r²SCAN run on wurtzite ZnO, (101̄0)-plane biaxial strain: -0.75% finished: calculated band gap = 1.2 eV [experiment: unstrained ZnO (P63mc): band gap 3.3 eV (298 K)]